Simulation summary

When rhombohedral AuF2H2Sc [R3m] (at 1.5 GPa) is calculated with PBE+D3(BJ), the cell volume per atom is 13.0 A^3/atom.

We ran PBE on tetragonal Ba2CrO6Ti [P4/mmm] and found that its ρ is 6.194 g cm⁻³, its nearest-neighbor distance averaged over all atoms is 2.143 Å, its a-axis lattice constant is 3.977 Å, its c-axis lattice parameter is 7.974 Å and its average nearest-neighbor distance at the 6-coordinate Cr site is 1.980 Å.

When Ba2HfNbO6 [P4/mmm] is calculated with PET-MAD-S 1.6 (machine-learned potential), the cell volume per atom is 14.2 A^3/atom.

When trigonal N4TaTi2W [P3m1] (+3% biaxial strain in the (0001) plane) is calculated with PBEsol, the strain component in the direction normal to (0001) is -0.948 %.

We ran PBE on CuPt-ordered GaP0.5As0.5 and found that its cell volume per atom is 22.2 A^3/atom.

When tetragonal AlBa2NbO6 [P4/mmm] is calculated with PBEsol, the ρ is 6.423 g cm⁻³, the nearest-neighbor distance averaged over all atoms is 2.125 Å, the a-axis lattice constant is 3.994 Å, the c-axis lattice parameter is 7.950 Å and the average nearest-neighbor distance at the 6-coordinate Al site is 2.002 Å.

When a 2D sheet of PtS4Sn is calculated with HSE06, the calculated Eg^dir is 2.644 eV.

We ran PBEsol on monoclinic CGeSi6 [Pm] (+2% biaxial strain in the (010) plane) (remark: doubtful) and found that its density of states within about 0.2 eV of the Fermi energy is 0.122 states/eV per atom.